{"compound": "Al4CuPt", "space_group": "No. 166", "system": "Cd-for-Al substitution (Cd_Al) (4-fold site), 1-in-16 replacement", "method": "r2SCAN+D3(BJ)", "density of states within about 0.4 eV of the Fermi level [states/eV per atom]": 0.332}
{"compound": "L10 GaTi", "method": "DFT (LDA)", "density of states within about 0.4 eV of the Fermi level [states/eV per atom]": 0.702}
{"compound": "Si3CGe2", "space_group": "No. 119", "system": "P-for-C substitution (P_C), 1-in-5 replacement", "method": "SCAN", "density of states within about 0.4 eV of the Fermi level [states/eV per atom]": 0.129}
{"compound": "AlTi2C MAX phase", "space_group": "No. 194", "method": "WC", "density of states within about 0.4 eV of the Fermi level [states/eV per atom]": 0.394}